Computed values

Q: What does DD-r2SCAN + one-dimensional multiphonon theory with HSE06 coupling give for Ru_{Si} in 4H-silicon carbide (h configuration on the Si sublattice, M(q = +1) = 1 μ_B, M(q = 0) = 0 μ_B) (remark: such values missed their lab check badly, and real capture can be far faster)?
A: The hole trapping cross-section at 300 K, direct multiphonon mechanism, trap charge 0 before capture is 9.8e-20 cm².

Task: estimate the DD-r2SCAN + one-dimensional multiphonon theory with HSE06 coupling result for the B_{Si}–C_{i} center in silicon-I (net spin moment: 0 μB for charge +1, 1 μB for charge 0) (remark: one vibration describes it poorly; the carrier changes its orbital on the way; from an extrapolated curve; other routes probably dominate; such values missed their lab check badly, and real capture can be far faster).
Answer: electron capture cross section by direct multiphonon emission at 300 K for the defect in charge state +1 2.9e-19 cm²

Task: estimate the HISS + one-dimensional multiphonon theory with HSE06 coupling result for the N_{O}–N_{O} center in monoclinic hafnium oxide (P2_1/c) (O sites: CN = 3 to Hf, d_avg = 2.08 Å, and CN = 3 to Hf, d_avg = 2.08 Å, M = 1 μB (q = +1), 0 μB (q = 0)) (remark: it has rearranged away from the named sites; one charge is never the lowest (negative U); other routes probably dominate; such values missed their lab check badly, and real capture can be far faster).
Answer: electron capture cross section by direct multiphonon emission at 300 K for the defect in charge state +1 1.1e-22 cm²

Task: estimate the DD-r2SCAN + one-dimensional multiphonon theory with HSE06 coupling result for Ge on Al's site next to a vacancy of N in wurtzite AlN (P63mc) (net spin 1 μB at charge -1 and 0 μB at charge -2, in a metastable form at charge -2) (remark: one charge is never the lowest (negative U); a lower electronic state was found; other routes probably dominate; depends on where the coupling is taken; such values missed their lab check badly, and real capture can be far faster).
Answer: electron capture cross section by direct multiphonon emission at 300 K for the defect in charge state -1 1.1e-18 cm²